- Rb₂NaNbO₄ (I-42m): HSE06 lowest zone-centre optic mode frequency (negative when imaginary) 67.42 cm^-1
- Ag₅Sn (P-62m), biaxially strained by +2% in the (0001) plane: optB86b-vdW electronic density of states near the Fermi level (within about 0.2 eV) 0.334 states/eV per atom
- CaMgPO4F (C2/c): vdW-DF-cx calculated band gap Eg 5.86 eV
- CsBeP (P-6m2): r2SCAN (remark: doubtful) me* 0.34 m_0